Crystal & System & Method & Remark & Formation energy relative to Ru(s), CH$_{4}$(g), NH$_{3}$(g), H$_{2}$O(g) and H$_{2}$(g) [eV] & Change in adsorption energy relative to the clean surface (positive = weaker binding) [eV] \\
\hline
Ru(Me-amd)(CO)2 adsorbed on Ru(10-15) precovered with 17.7 Si per nm² & 1.69 nm² cell, Me-amd: N,N'-dimethylacetamidinate & r2SCAN+rVV10//rev-vdW-DF2 & the same calculation in rev-vdW-DF2 missed its lab check on clean surfaces; the surface itself rearranges; the layer rearranges into a lower form than its reference; the layer is metastable & 5.86 & 1.25 \\